First-principles data

Calculations on SnSi₂O₆ (space group C2) (-1.2% biaxial strain in the (100) plane) with PBEsol yield an energy relative to the unstrained cell of 0.945 meV/atom and a mean in-plane stress, positive in tension of -0.652 GPa.